Computed values

Compound	Symmetry	Theory	Remark	Mixing enthalpy with respect to I-42d MgSiP2 and I-42d MgSiAs2 [meV/atom]
orthorhombic MgSiAsP	No. 24	DFT (LDA)	doubtful: it includes the strain energy of another functional's geometry	4.420